{"compound": "V_O–N complex near the a-ZrO2/a-Al2O3 interface", "system": "0.1 Å deep in a-Al2O3, measured from interface 1", "method": "HSE", "remark": "one site in one model; a metastable level; includes a wider rearrangement of the stack; this method missed its lab check", "defect level (0/-1) above E_V of a-ZrO2 [eV]": 2.08}
{"compound": "Si3Ge (P-4m2) with a substitutional In concentration of 3.8×10²⁰/cm³ (3.12% of Ge lattice sites)", "system": "periodically doped ordered alloy, neutral impurities, r2SCAN cell parameters from before doping, excluding SOC", "method": "r²SCAN", "remark": "not checked against measurements", "depth of E_F below the valence-band edge for rigid undoped-host bands with the same hole count [eV]": 0.187, "rigid-band density of states at the Fermi level of the undoped host at the same hole concentration [per eV per cm³]": 3.4e+21}